DFT results

At the transition-state theory on optB88-vdW//r2SCAN+rVV10 (no better than guessing on published processes) level, the initial uptake of HfCl4 after the inhibitor acetylacetone (enol) (100 Pa; a layer with a one-molecule gap in each cell wherever it stays) on bare Cu(111) versus amorphous TiO2 with 4.1 OH per nm² (precursor at 10 Pa) (remark: r2SCAN+rVV10 missed its lab check on sticking probabilities; first steps on ideal surfaces, not a film's selectivity; one patch of a glass that a learned potential made; the limits are for a further step that takes 1 s or no time; this approach missed its lab check on selectivity; uptake on Cu(111) may be too high) shows a lower limit of log10 of the uptake rate on Cu(111) over that on TiO2 (150 °C) of -8.1 and a upper limit of log10 of the uptake rate on Cu(111) over that on TiO2 (150 °C) of 0.0.